{"formula": "Si2N2O", "sg": "Cmc2_1, orthorhombic", "case": "Fe_i diffusion, path: the lowest for long-range travel along one line, charge +2", "xc": "HSE06", "remark": "the supercell may bias an open shell's anisotropy; not checked against measurements", "biaxial strain sensitivity of the activation energy for migration, (001) plane, tension positive [meV/%]": -138, "strain coefficient of the migration energy under uniaxial tension along [100] [meV/%]": 26}
{"formula": "fluorite CaF2", "case": "interstitial vanadium diffusion, path: the lowest for long-range travel, charge +2", "xc": "HSE06", "remark": "depends on the cell's size; the supercell may bias an open shell's anisotropy; not checked against measurements", "dE_m/dε for in-plane biaxial strain, (001) plane (ε > 0 in tension, min. over orientations) [meV/%]": -134, "dE_m/dε for in-plane biaxial strain, (001) plane (ε > 0 in tension, max. over orientations) [meV/%]": -59, "minimum strain derivative of the migration barrier over orientations, uniaxial stress along [110] (tensile strain positive) [meV/%]": -125, "maximum strain derivative of the migration barrier over orientations, uniaxial stress along [110] (tensile strain positive) [meV/%]": 63}